{"formula": "ordered P₂Se₀.₅S₀.₅", "sg": "P-1", "xc": "r2SCAN+D3(BJ)", "ΔE_f [eV atom⁻¹]": -0.06}
{"formula": "CuMg₂AlS₄", "sg": "I-4", "xc": "TASK", "remark": "doubtful", "directionally averaged hole effective mass (harmonic mean) [m₀]": 2.382}